With PBEsol ΔSCF on r2SCAN+rVV10 geometries, we obtain for a C atom (bonded to O and Co, and to Ti of the surface; one of 2 alike) of intact adsorbed CoCp(CO)2 on pristine TiN(100) (coverage 0.86 × 10¹⁴ cm⁻²) (remark: not checked against measurements; partly dissociated, with a bond stretched by over 18%) a C 1s CLS (ref. C bonded to O and Co in gaseous Co(C5H5)(CO)2, work function of the adsorbate-free surface added) of -3.90 eV.

With r2SCAN with semicore states, we obtain for a Zn atom (bonded to 4 O at 1.90 to 2.04 Å) in amorphous InZnO_x (In/Zn = 1/5) (defect-free, melt-quenched sample 6) (remark: such values missed their lab check; a learned potential made the glass) a C_Q(⁶⁷Zn) of 19.3 MHz.